First-principles data

Al2P2Se6 (R3)
functional: r2SCAN+rVV10 shifted to the HSE06 gap
refractive index at 589 nm (across c): 4.48
refractive index at 589 nm (along c): 2.90

Sr<sub>2</sub>Ga<sub>2</sub>F<sub>10</sub>·H<sub>2</sub>O (Cmce, orthorhombic)
functional: r2SCAN shifted to the HSE06 gap
refractive index at 589 nm (along a): 1.48
refractive index at 589 nm (along b): 1.47
refractive index at 589 nm (along c): 1.46

Ga1 Na1 Rb2 Sb2 (Ibam, orthorhombic)
functional: r2SCAN+rVV10 shifted to the HSE06 gap
refractive index at 589 nm (along a): 3.40
refractive index at 589 nm (along b): 3.19
refractive index at 589 nm (along c): 3.59

Cs1 Nb2 O8 U1 (P-3m1, trigonal)
functional: r2SCAN+U shifted to the HSE06 gap
refractive index at 589 nm (across c): 1.80
refractive index at 589 nm (along c): 1.86

Tl2BiF5 (Immm)
functional: r2SCAN shifted to the HSE06 gap + spin-orbit coupling
refractive index at 589 nm (along a): 1.89
refractive index at 589 nm (along b): 1.85
refractive index at 589 nm (along c): 1.93

C2H7AgN6O (P2_1/c)
functional: r2SCAN+rVV10 shifted to the HSE06 gap
refractive index at 589 nm (at 12° from c): 1.64
refractive index at 589 nm (along b): 1.85
refractive index at 589 nm (at 27° from a): 1.88

Na2 O9 P2 Sr1 V1 (Pnma, orthorhombic)
functional: r2SCAN+U shifted to the HSE06 gap
refractive index at 589 nm (along a): 1.70
refractive index at 589 nm (along b): 1.68
refractive index at 589 nm (along c): 1.77

Pd2US4 (I41/a)
functional: r2SCAN shifted to the HSE06 gap
refractive index at 589 nm (across c): 3.94
refractive index at 589 nm (along c): 3.49